Calculations on F1 K1 Se2 Zr1 (#11) with r²SCAN+rVV10 yield a formation energy per atom of -2.3 eV atom⁻¹.
With our DFT code (r²SCAN), we obtain for 10^20.4 cm⁻³ B-doped Si after growth at 1200 °C in 10^−4 bar of hydrogen followed by an anneal at 600 °C (remark: an upper limit) a common logarithm of the compensating charge per cubic centimetre of 12.
With r²SCAN+rVV10, we obtain for cadmium diphosphide (CdP₂) (#33) a volumetric mass density of 4.18 g/cm3, a formation energy with respect to competing phases of -28 meV per atom and a cohesive energy per atom of 2.98 eV atom⁻¹. Experimentally, it has a density of 4.19 g/cm³ (α, single crystal, directly measured density).
Calculations on La2 N5 Th3 (#139) with r²SCAN+rVV10 yield a volume per atom of 18 A^3/atom.
With r²SCAN+rVV10, we obtain for Cl3 Sr1 Tl1 (#62) a calculated smallest direct gap of 3.71 eV.
With r²SCAN+rVV10, we obtain for HgSb2F12 (R-3) a volume per atom of 14 A^3/atom.
With DFT (r2SCAN), we obtain for pyrochlore-type scandium disilicate a magnetization M of 0.0 μ_B/atom.
Calculations on Al1 Pd2 Sr2 (#71) with DFT-PBE yield a formation energy per atom of -0.7 eV atom⁻¹.
With derived from a search for surface states (r²SCAN), we obtain for Cl1 Pb1 Rb1 Sn1 Te2 (#31) a surface band gap as a percentage of the bulk gap at the semi-local level of 100 %.
Calculations on Al1 Ge1 Se1 (#166) with hybrid DFT (HSE06) yield a calculated band gap of 1.3 eV.
With DFT (r2SCAN), we obtain for Sc3MgNi2Ag (P4/nmm) a magnetization M of 0.0 μ_B/atom.
Calculations on 350 °C-annealed GaAs with a GaP content of 50% and beryllium doping of 10^17.1 cm⁻³ (growth conditions: 480 °C, anion share 0.6, 10^−3.5 bar hydrogen) with our DFT code (r²SCAN) yield a log₁₀ of the hole density in cm⁻³ of 17.08 and a supersaturation expressed as a chemical potential difference of -0.766 eV.
Calculations on a fourfold-coordinated vacancy adjacent to one La dopant in polar HfO₂ at Δμ(O) = −4.15 eV with VASP (PBEsol, Makov-Payne) (remark: Fermi level 2 eV below the conduction edge) yield an E_form of 1.97 eV.
Calculations on Au2 Ga2 In1 Sn1 (#42) with r²SCAN+rVV10 yield a formation energy per atom of 0.0 eV atom⁻¹.
Calculations on the (001) surface of CaZrTe (I4/mmm) with r²SCAN+rVV10 yield a vacuum work function of 2.2 eV.
With DFT-PBE, we obtain for trinickel phosphide (Ni₃P) (#221) a calculated band gap of 0.0 eV. In the lab, Ni3P (I-4) shows a band gap of 0 eV (a metal, no gap).
Calculations on the (110) surface of K2Zn3O4 (C2/c) with r²SCAN+rVV10 yield a surface energy per unit area of 0.6 J/m2.
Calculations on O4 Tl2 Zn3 (#15) with r²SCAN+rVV10 yield a formation energy per atom of -1.2 eV atom⁻¹.
Calculations on K2Pt2Sn (Immm) with DFT-PBE yield a magnetization M of 0.0 μ_B/atom.
Calculations on In1 Ru1 Th1 (#62) with DFT (r2SCAN) yield a magnetization M of 0.0 μ_B/atom.
With DFT (r2SCAN), we obtain for aluminum oxyfluoride (AlOF) (#70) a volume per atom of 9 A^3/atom.
Calculations on sodium tetrafluoroberyllate (Na₂BeF₄) (#227) (ion: Na, by: vacancy) with the learned potential PET-MAD (on structures that it relaxed and DFT didn't) yield an Em for Na vacancy migration (ML potential) of 0.20 eV and a Na vacancy migration barrier for 3D diffusion (machine-learning potential) of 0.20 eV.
Calculations on Bi3 I4 La1 O4 (#38) with hybrid DFT (HSE06) yield a calculated band gap of 2.5 eV.
With r²SCAN+rVV10, we obtain for the (112) Cl4 Cs2 I2 Pd1 surface (#139) a surface energy per unit area of 0.2 J/m2.
Calculations on tetragonal BaCu₂S₂ with r²SCAN+rVV10 yield a volumetric mass density of 5.81 g/cm3, a formation energy with respect to competing phases of 8 meV per atom and a cohesive energy per atom of 4.46 eV atom⁻¹.
With learned potential, on a structure that it relaxed and DFT didn't, we obtain for the (112) surface of D022-TiGa3 (I4/mmm) a MLIP adsorption energy E_ads of H at the MLIP-relaxed geometry of -0.13 eV, a MLIP adsorption energy E_ads of O at the MLIP-relaxed geometry of -0.79 eV and a hydrogen adsorption energy minus oxygen adsorption energy with structures relaxed and evaluated by a machine-learning potential of 0.67 eV.
Calculations on trisodium phosphate (Na₃PO₄) (#161) with DFT (r2SCAN) yield a volume per atom of 13 A^3/atom.
With r²SCAN+rVV10, we obtain for bismuth copper oxyselenide (BiCuOSe) (#129) a formation energy per atom of -0.8 eV atom⁻¹.
Calculations on Pt/Rh/Ru(0001) at −1.2% strain with VASP (RPBE) yield an εd of -2.32 eV, a lowest exchange energy Eex with the second layer of 0.40 eV, an energy of adsorbed OH above the scaling-relation value of 0.27 eV, an overpotential η of oxygen reduction of 0.452 V and a η_HER of 0.08 V.
With DFT-PBE, we obtain for the (210) surface of LiLaSn (F-43m) a surface energy per unit area of 0.7 J/m2.
Calculations on Br2 Cl4 Ho1 Sc1 (#22) with r²SCAN+rVV10 (remark: 4f moments left out) yield a magnetization M of 0.0 μ_B/atom.
With DFT (r2SCAN), we obtain for F1 Li5 O2 (#44) a magnetization M of 0.0 μ_B/atom.